Computed values

1. MgHg2ZnTeS3 (space group Cm, No. 8): PET-OMat-S (machine-learned potential) formation energy -0.54 eV/atom
2. Mn4Pt4BiSb3 (space group P-43m, No. 215): WC density of states within about 0.4 eV of the Fermi level 0.300 states/eV per atom, spin polarisation near the Fermi level 64.12 %, largest spin moment on one atom 3.825 μB
3. TiMo2Nb3C3 (space group R3, No. 146): DFT (r2SCAN) phonon-limited resistivity at 300 K 34.8 μΩ cm
4. IrAgCu2 (space group P4/mmm), at 5 GPa: DFT-LDA volume 12.7 Å³/atom
5. Sn6SiS6O2 (space group Imm2, No. 44): r²SCAN+rVV10 mean distance from S to its nearest neighbour 2.384 Å
6. Rb2AsOF5 (space group I4mm, No. 107), (110) biaxial strain, ε = +0.5%: DFT (PBEsol) static dielectric constant 5.8
7. Co3NiCu8 (space group P-3m1, No. 164): HSEsol density of states within about 0.4 eV of the Fermi level 0.281 states/eV per atom, spin polarisation near the Fermi level -18.98 %, largest spin moment on one atom 2.163 μB
8. PbB2ZrS3O3 (space group P1, No. 1): MACE-MPA-0 (machine-learned potential) volume 17.1 Å³/atom
9. Ga2SnTe (space group I-42d, No. 122): TM volume 29.3 Å³/atom
10. YAuCu (space group I4mm, No. 107): hybrid DFT (HSE06) lowest optical phonon at the zone centre (negative if imaginary) 90.21 cm⁻¹
11. NbWCr2 (space group Fm-3m, No. 225), cell parameters taken from VWCr2: DFT (r2SCAN) mean distance to the nearest neighbour 2.561 Å, mean distance from the Nb site to its 8 nearest neighbours 2.561 Å
12. LiCd2GaS4 (space group I-42m, No. 121), +3% biaxial strain in (001), no Poisson relaxation: DFT-LDA energy relative to the unstrained cell 12.95 meV/atom, mean in-plane stress, positive in tension 3.179 GPa
13. BeAg2GeTe4 (space group I-42m, No. 121): DFT (PBEsol) volume 28.0 Å³/atom
14. RbLaPbF6 (space group P3, No. 143): r²SCANh theoretical band gap 6.50 eV
15. La3Au3SbAs2H3 (space group R3, No. 146): DFT (r2SCAN) formation energy -0.89 eV/atom
16. Li2MgI4 (space group C2/m, No. 12): DFT (r2SCAN) (remark: without LO-TO splitting) highest zone-center phonon frequency 319 cm-1
17. WFe2Ni (space group P4/mmm), at 2.5 GPa: TASK (remark: doubtful) net magnetic moment 0.55 μB/atom
18. Pb3ZnS4 (space group Amm2, No. 38): DFT (PBEsol) theoretical band gap 0.42 eV
19. hexagonal MoP: PBEsol+DMFT largest lasting moment of a d shell in the paramagnet 0.056 μB, largest instantaneous moment of a d shell 1.716 μB, mass enhancement of the quasiparticles 1.089
20. Fe5CoAl3Si3 (space group Imm2, No. 44): MACE-MPA-0 (machine-learned potential) transverse speed of sound in a polycrystal 4.506 km/s, elastic Debye temperature 676.2 K
21. RhGeO4 (space group Cmmm), +2% uniaxial strain along [010], other dimensions held: DFT-LDA density of states within about 0.2 eV of the Fermi level 0.504 states/eV per atom, energy relative to the unstrained cell 6.896 meV/atom, uniaxial stress, positive in tension 10.80 GPa
22. BiSeBr (space group P63mc), +1.5% biaxial strain in the (0001) plane: HSE06+D3 lowest optical phonon at the zone centre (negative if imaginary) 15.79 cm⁻¹
23. Ti2V3C4 (space group C2/m), at 8 GPa: HISS density of states within about 0.2 eV of the Fermi level 0.274 states/eV per atom
24. Pd2PtSe6 (space group R-3, No. 148): rVV10 density of states within about 0.4 eV of the Fermi level 0.407 states/eV per atom, shear modulus (Hill average) 25.71 GPa, Young's modulus (Hill average) 67.56 GPa, highest zone-centre vibration of the computed cell 210.9 cm⁻¹, energy of mixing from PdSe2 and PtSe2 in the P-3m1 structure 2.909 meV/atom, Poisson's ratio (Hill average) 0.314
25. RbAuS2O8 (space group P-1): r²SCAN+D4 (remark: doubtful: it includes the strain energy of another functional's geometry) formation energy -1.37 eV/atom
26. CdSb2 (space group I4122, No. 98), (110) biaxial strain, ε = +1.5%: SG4 volume 30.8 Å³/atom
27. SrSO4 (space group I41/amd, No. 141): DFT (PBEsol) lowest optical phonon at the zone centre (negative if imaginary) 80.88 cm⁻¹, mean lattice thermal conductivity at 300 K 5.779 W/(m K), lattice thermal conductivity across the c axis at 300 K 4.315 W/(m K), lattice thermal conductivity along the c axis at 300 K 8.707 W/(m K), mean lattice thermal conductivity at 300 K with a single isotope of each element 5.890 W/(m K); vs observed: SrSO4 (celestite, Pnma): thermal conductivity = 1.88 W/(m K) (single crystal, 273 K, crystal orientation unknown)
28. LaMn2Si2 (space group I4/mmm, No. 139): mBEEF (remark: doubtful) formation energy -0.51 eV/atom
29. As2OSe2 (space group C2/m, No. 12): HISS theoretical smallest direct gap 1.766 eV
30. YPt2Al3 (space group P6/mmm, No. 191): MACE-MPA-0 (machine-learned potential) (remark: without LO-TO splitting) highest zone-center phonon frequency 380 cm-1
31. K3H2F (space group P-3m1): rSCAN formation energy -1.15 eV/atom
32. Ba4Pt (space group P2/m): PET-OMat-S (machine-learned potential) shear modulus (Hill average) 5.67 GPa, Young's modulus (Hill average) 14.38 GPa, Poisson's ratio (Hill average) 0.268, longitudinal speed of sound in a polycrystal 1.994 km/s, transverse speed of sound in a polycrystal 1.122 km/s, elastic Debye temperature 97.79 K